Simulation summary

At the r²SCAN shifted to the HSE06 gap level, PrY3V4O16 (space group C222) shows a long-wavelength refractive index of 2.02, an optical dielectric constant of 4.07, a n(589 nm) of 2.07, a birefringence in the long-wavelength limit of 0.166, a birefringence value (Δn) at λ = 589 nm of 0.180 and a V-number of 28.
According to r²SCAN+rVV10 shifted to the HSE06 gap, C$_{17}$H$_{11}$IN$_6$ (space group No. 9) has a long-wavelength refractive index of 1.87, an optical dielectric constant of 3.51, a n(589 nm) of 2.21, a birefringence in the long-wavelength limit of 0.302, a birefringence value (Δn) at λ = 589 nm of 0.289 and a direct absorption edge (α = 1 μm⁻¹) of 2.13 eV.
According to r²SCAN shifted to the HSE06 gap, FrReF8 (space group P4/nmm) has a long-wavelength refractive index of 1.66, an optical dielectric constant of 2.76, a n(589 nm) of 1.69, a birefringence in the long-wavelength limit of 0.034, a birefringence value (Δn) at λ = 589 nm of 0.033 and a V-number of 33.
According to r²SCAN shifted to the HSE06 gap, Zn$_2$MnPd$_2$O$_8$ (zinc manganese palladium oxide) (space group No. 12) has a long-wavelength refractive index of 2.57, an optical dielectric constant of 6.63, a n(589 nm) of 2.78, a birefringence in the long-wavelength limit of 0.226, a birefringence value (Δn) at λ = 589 nm of 0.281 and a V-number of 8.6.